Computed values

r²SCAN, with independent particles predicts that orthorhombic NbWMo in Fmm2, No. 42 has a k$_{film}$(193 nm) of 3.28, an index of refraction of the film at 193 nm of 1.16 and a thickness for OD 3 at 193 nm of 33 nm.
r²SCAN, with independent particles gives tetragonal PuHg$_8$ in I4/mmm, No. 139 a k$_{film}$(193 nm) of 1.08, an index of refraction of the film at 193 nm of 0.81 and a thickness for OD 3 at 193 nm of 105 nm.
r²SCAN with the gap of HSE06, with independent particles predicts that K4Hf5O12 in P-3m1 has a k$_{film}$(193 nm) of 0.35 and an index of refraction of the film at 193 nm of 2.49.
r²SCAN, with independent particles gives cubic MgCuAs in F$\bar{4}$3m, No. 216 a k$_{film}$(193 nm) of 2.48 and an index of refraction of the film at 193 nm of 1.49.
r²SCAN, with independent particles predicts that Y2CTe in R-3m has a k$_{film}$(193 nm) of 2.01 and an index of refraction of the film at 193 nm of 2.10.
r²SCAN+U with the gap of HSE06, with independent particles gives triclinic Fe$_9$Ga$_7$O$_{24}$ in P1, No. 1 a k$_{film}$(193 nm) of 1.02 and an index of refraction of the film at 193 nm of 2.01.
r²SCAN, with independent particles predicts that orthorhombic Ti$_3$GaC in Cmcm, No. 63 has a k$_{film}$(193 nm) of 2.45 and an index of refraction of the film at 193 nm of 1.85.
r²SCAN, with independent particles predicts that hexagonal Zr$_6$FeSn$_2$ in P$\bar{6}$2m, No. 189 has a k$_{film}$(193 nm) of 2.19, an index of refraction of the film at 193 nm of 1.60 and a thickness for OD 3 at 193 nm of 49 nm.